Calculations on TiGaF5 in C2/c with HSE (remark: doubtful) yield a calculated maximum gap around the Fermi energy of 2.639 eV.
With DFT-LDA, we obtain for the Ni$_{2}$GaGe$_{2}$(010) surface in No. 59 (8.2 Å thick film) a density of states within about 0.2 eV of the Fermi energy of 0.397 states/eV per atom.
With r²SCAN, we obtain for substitutional I on the S site (4-fold site) in chalcostibite CuSbS$_{2}$ (doped with 12.5% iodine) a cell parameter a of 6.233 Å, a b of 3.766 Å, a lattice parameter c of 15.38 Å, an average nearest-neighbor distance at the 2-coordinate dopant site of 2.642 Å and a ΔV$_{atom}$/V$_{atom}$ of 7.411 %.
Calculations on the ordered Cd$_{0.8}$Zn$_{0.2}$Se(11$\bar{2}$0) surface in No. 160 (8.5 Å thick film) with r²SCAN yield an electron affinity of 4.1 eV.
Calculations on Cr$_{2}$Ir in No. 227 with MS-B86bl yield a density of states within about 0.4 eV of the Fermi energy of 0.731 states/eV per atom.
Calculations on the KMoPO$_{5}$Cl(100) surface in No. 129 (6.4 Å thick film) with r2SCAN+rVV10 yield a surface energy per unit area of 0.3 J/m².
With DD-RSH-CAM, we obtain for neutral H in an interstitial position in RbPbSbCl$_{6}$ in No. 149 (supercell size: 27 atoms) a calculated highest occupied to lowest unoccupied eigenvalue gap of 3.300 eV, a cell spin magnetic moment of 1 Bohr magnetons and a largest atomic spin magnetic moment of 0.550 Bohr magnetons.
With AM05, we obtain for a neutral Sn antisite on the Cd site in Pb$_{2}$CdSnSe$_{4}$ in No. 10 (vs. pure elements, 32 atoms/cell) (remark: doubtful: it includes the strain energy of another functional's geometry) an energy of formation of -0.1 eV.